First-principles data

At the r2SCAN meta-GGA level, a dilute Mn solute in Zr2Cu in I4/mmm (remark: it replaces Cu; with a chemical potential of -0.38 eV for the replaced atom) shows an enthalpy of dissolution of the solute from its elemental form of 0.42 eV.
According to r2SCAN meta-GGA, a (010) slab of Au₃SnP₇ (gold tin phosphide) in P2₁/m, #11 (Au termination above 2 P, from the bulk band edges) has a conduction band minimum below the vacuum level of 5.22 eV.
At the DD-RSH-CAM level, a hydrogen interstitial in MgZnSe₂ (magnesium zinc selenide) in P4̄m2, #115 shows a charge-state transition level (+/-) referenced to the VBM of 2.37 eV and a charge-state transition level (+/-) under the CBM of 1.36 eV.
At the PBE0 level, Al on Ga's site next to Ca on Ga's site in β-Ga2O3 in C2/m shows a complex binding energy (energy cost of separating the pair) for Al_Ga⁰ + Ca_Ga⁺ → (Al_Ga–Ca_Ga)⁺ of 0.13 eV, a complex binding energy (energy cost of separating the pair) for Al_Ga⁰ + Ca_Ga⁰ → (Al_Ga–Ca_Ga)⁰ of 0.09 eV and a complex binding energy (energy cost of separating the pair) for Al_Ga⁰ + Ca_Ga⁻ → (Al_Ga–Ca_Ga)⁻ of 0.05 eV.